Simulation summary

* amorphous form of In₂O₃, hydroxyl's O at interstitial H (charge +1): LAK with a full core hole on r2SCAN geometries (remark: such values missed their lab check; a learned potential made the glass; some sites aren't minima in HSE06; some sites include a lasting rearrangement of the glass) shift of the centroid of the O K-edge absorption (relative to the same atom without the defect, mean over 29 sites) 1.07 eV, shift of the centroid of the O K-edge absorption (relative to the same atom without the defect, lowest of 29 sites) 0.59 eV, shift of the centroid of the O K-edge absorption (relative to the same atom without the defect, highest of 29 sites) 1.86 eV, scatter (1σ) of the shift of the centroid of the O K-edge absorption (over 29 sites) 0.26 eV, shift of the centroid of the O K-edge absorption (relative to the same atom without the defect, mean over the 6 sites where it's bonded to 2 In) 1.16 eV, shift of the centroid of the O K-edge absorption (relative to the same atom without the defect, mean over the 22 sites where it's bonded to 3 In) 1.04 eV
* amorphous multicomponent oxide with In, Ga and Zn cations in a mole ratio of 1:2:1, O atom (of those within 4 Å) whose 1s level changes most at an O vacancy (charge +2): LAK with a full core hole on r2SCAN geometries (remark: such values missed their lab check; a learned potential made the glass; some sites aren't minima in HSE06; some sites include a lasting rearrangement of the glass) shift of the centroid of the O K-edge absorption (relative to the same atom without the defect, mean over the 3 sites where it's bonded to 3 Ga) -0.10 eV, shift of the centroid of the O K-edge absorption (relative to the same atom without the defect, mean over the 3 sites where it's bonded to 2 In and 1 Ga) 0.02 eV, shift of the centroid of the O K-edge absorption (relative to the same atom without the defect, mean over the 3 sites where it's bonded to 1 In and 2 Ga) -0.29 eV, shift of the centroid of the O K-edge absorption (relative to the same atom without the defect, mean over the 4 sites where it's bonded to 1 In, 2 Ga and 1 Zn) -0.29 eV